DFT results

Calculations on InSiO3 (P-31m) with LDA yield a θD from elastic constants of 483.6 K.

With GGA-PBEsol, we obtain for NbNi3Al4 (Pm) a θD from elastic constants of 428.0 K.